Simulation summary

Compound	Symmetry	Case	Functional	Result
ZrTaAg	P4/nmm	-	r2SCAN	DOS at the Fermi level 0.86 per eV per atom
Sr$_2$Ni$_5$Sn$_4$	C2/m	-	r2SCAN	interband part of Im ε(ω) at a photon energy of 3 eV 8.3; interband part of Im ε(ω) at a photon energy of 5 eV 7.3
AcNpPO$_2$	Cmcm	237Np Mössbauer effect	r2SCAN	isomer shift at Np nuclei (NpAl$_2$ standard) -12 mm/s
MnNiPtZn	I-4m2	-	r2SCAN	real part of the relative permittivity at 633 nm -6.0; imaginary part of the dielectric function at 633 nm 35
Nd$_2$Ni$_7$P$_4$	Pmn2$_1$	-	r2SCAN	interband part of Im ε(ω) at a photon energy of 3 eV 11; interband part of Im ε(ω) at a photon energy of 5 eV 8.0
ThCuIn	F-43m	-	r2SCAN	formation energy from the elements -0.4 eV atom⁻¹
CuTe	P-3m1	-	r²SCAN+rVV10	unscreened Drude plasma frequency ħω_p 4.68 eV; minimum unscreened ħω_p over polarizations 2.62 eV; lowest plasmon excitation energy 2.83 eV; energy width of the transparent range above the plasmon 0.00 eV; LSPR quality factor −ε′/ε″ (λ = 633 nm) 1.2; solar-weighted absorptance of an optically thick sample 44 %
Na$_2$HgPdF$_8$	P2/m	-	r²SCAN shifted to the HSE06 gap	refractive index at 589 nm at 42° to the c axis 1.59; b-axis refractive index at 589 nm 1.65; refractive index at 589 nm in a direction 45° from the a axis 1.67
Hf$_6$ZnIn$_2$	P-62m	-	r2SCAN	L* (CIELAB colour) 79; a* -4; b* value 12; colour coordinate C* (CIELAB) 12
AgAlO$_2$	Pna2$_1$	-	r2SCAN	c-axis hole mass m$_h$,c 2.0 m_e; hole effective mass along [010] 3.9 m_e; hole effective mass along the a axis 6.7 m_e
Ag$_4$AuZn$_{10}$	C2/m	-	r2SCAN	theoretical fundamental gap including spin–orbit effects 0.00 eV
Mg$_8$Au$_3$Sn$_2$	Cmmm	-	r2SCAN	plasma frequency ω$_p$ 4.12 eV; Fermi-surface rms average of v$_F$ 7.94 ×10⁵ m/s; ρλ 24.0 ×10⁻¹⁶ Ω m²; smallest principal plasma frequency 3.46 eV; Drude plasma energy (maximum over directions) 4.44 eV; electrical resistivity times electron mean free path (ρ·λ) for transport along the best axis 20.5 ×10⁻¹⁶ Ω m²
K$_4$Cu$_3$(HAsO$_4$)$_2$(AsO$_4$)$_2$	P2$_1$/c	-	r²SCAN+U	V/N 14 Å3/atom
KTlHfTe$_3$	P2$_1$/m	-	r²SCAN+rVV10	formation energy from the elements -0.9 eV atom⁻¹
C8H16O5Sn	C2/c	-	r²SCAN+rVV10	elastic constant C$_{44}$ 15.3 GPa; elastic constant C$_{55}$ 17.8 GPa; elastic constant C$_{66}$ 3.9 GPa; elastic constant C$_{15}$ -0.2 GPa; elastic constant C$_{25}$ -9.4 GPa; elastic constant C$_{35}$ -21.2 GPa
HfNi$_4$Ga	F-43m	-	r2SCAN	G 72.3 GPa; E 193 GPa; Poisson's ratio (μ) 0.34; density 10.6 g/cm³; bulk modulus 196 GPa; elastic anisotropy (universal index) 0.29
SrScPd$_2$	P4/mmm	-	r2SCAN	mean net atomic charge of Sr from Bader analysis 1.25 e; mean net atomic charge of Sc from Bader analysis 1.61 e; mean net atomic charge of Pd from Bader analysis -1.43 e
IrPdZnIn	Pmmm	-	r2SCAN	G 61.6 GPa; E 166 GPa; Poisson's ratio (μ) 0.35; density 12.9 g/cm³; bulk modulus 178 GPa; elastic anisotropy (universal index) 2.0
Cs$_3$Pu$_2$Cl$_8$	P-1	-	r²SCAN+U	V/N 39 Å3/atom
CuPtO$_4$	P2$_1$/c	-	r²SCAN+U	density of states at the Fermi energy including spin-orbit interaction 0.20 per eV per atom
LiTl2US4	P2/m, #10	-	r2SCAN	magnitude of the spin contribution to the uranium magnetic moment in the presence of SOC 1.08 Bohr magnetons
TlMnFe2Cl8	P1, #1	-	HSE06	theoretical E$_g$ (direct) 1.53 eV; theoretical fundamental gap including spin–orbit effects 1.50 eV
MoPd$_5$Pt$_2$	Pbam	-	r2SCAN	DOS at the Fermi level 0.86 per eV per atom
C$_{13}$H$_8$BrNOS	P2$_1$	-	r²SCAN+rVV10	elastic constant C$_{44}$ 4.7 GPa; elastic constant C$_{55}$ 11.0 GPa; elastic constant C$_{66}$ 2.8 GPa; elastic constant C$_{15}$ 0.6 GPa; elastic constant C$_{25}$ 0.4 GPa; elastic constant C$_{35}$ 2.8 GPa